{"formula": "TaCo2Al", "sg": "P4/mmm, #123", "case": "(110) surface, film 7.9 angstroms in thickness", "xc": "PBE", "work function [eV]": 4.2}
{"formula": "wurtzite-derived zinc silicon nitride", "case": "(100) surface, film 10.5 angstroms in thickness", "xc": "PBE", "calculated E_g^dir [eV]": 2.190}
{"formula": "MnPBr", "sg": "Pca21, #29", "case": "(100) surface, film 11.7 angstroms in thickness", "xc": "LDA", "remark": "not the ground state", "work function [eV]": 6.2}
{"formula": "Hf2N2O", "sg": "C2/c, #15", "case": "(001) surface, film 7.2 angstroms in thickness", "xc": "PBE0@PBE", "calculated VBM–CBM gap [eV]": 5.0}
{"formula": "MnPtSe3S", "case": "two-dimensional structure", "xc": "PBE+U", "remark": "doubtful: it includes the strain energy of another functional's geometry", "mixing enthalpy ΔH_mix with respect to MnPtS4 and MnPtSe4 in the same 2D structure [meV per atom]": 3.145}
{"formula": "Sc2InAlO6", "sg": "R3, #146", "case": "neutral point defect Vac_In, calculated in a cell of 40 atoms", "xc": "PBEsol", "total magnetic moment per cell [μ_B]": 3, "maximum site-projected spin moment [μ_B]": 0.454}
{"formula": "TiPtSi2", "sg": "Pmn21", "case": "(100) surface, 8.1 Å film", "xc": "PBEsol", "work function [eV]": 4.5}
{"formula": "Mo3VS2Te6", "sg": "Pmm2, #25", "xc": "rev-vdW-DF2", "cell length a [angstrom]": 3.442, "cell length b [angstrom]": 13.78, "unit-cell edge length c [angstrom]": 5.945}
{"formula": "Y2Lu2S5O", "sg": "C2, #5", "xc": "PBE", "hole effective mass m_h* harmonically averaged over directions [m0]": 1.032, "formation energy referenced to the R32 phases of YLuO3 and YLuS3 [meV per atom]": 58.12}
{"formula": "alpha-lithium gallate", "sg": "R-3m, #166", "case": "(11-20) surface, film 5.8 angstroms in thickness", "xc": "PBEsol", "surface formation energy [J/m²]": 1.6}
{"formula": "fluorite-type Al2Cu", "xc": "PBEsol", "DOS near E_F (about ±0.2 eV) [states/eV per atom]": 0.285, "mean magnitude of the group velocity on the Fermi surface [10⁵ m/s]": 11.46}
{"formula": "Mg2Cd2ZnS3Se2", "sg": "P1, #1", "xc": "r2SCAN", "hole effective mass m_h* harmonically averaged over directions [m0]": 0.742, "formation energy referenced to the Imm2 phases of Cd4ZnS3Se2 and Mg4ZnS3Se2 [meV per atom]": -0.331}
{"formula": "ordered Hf0.5Ti0.5S2", "sg": "Pc, #7", "xc": "PW91", "remark": "doubtful: it includes the strain energy of another functional's geometry", "formation energy [eV per atom]": -1.3}
{"formula": "α-tin monoxide", "sg": "P4/nmm, #129", "case": "two-dimensional structure, 4-layer-thick film", "expt.": "bulk SnO (P4/nmm): smallest direct gap = 2.27 eV", "xc": "PBE+rVV10L", "calculated E_g^dir [eV]": 1.722}
{"formula": "HfZr2N3", "sg": "C2/m, #12", "case": "(100) surface, film 13.7 angstroms in thickness", "xc": "PBEsol", "DOS near E_F (about ±0.2 eV) [states/eV per atom]": 0.338}
{"formula": "RuCoNi", "sg": "P3m1, #156", "case": "point defect Au_Ru, dopant: Au, 11.1%", "xc": "PBE", "cell length a [angstrom]": 2.609, "unit-cell edge length c [angstrom]": 6.222, "average distance from the dopant site to its 12 nearest neighbors [angstrom]": 2.646, "relative change in volume per atom [%]": 1.499}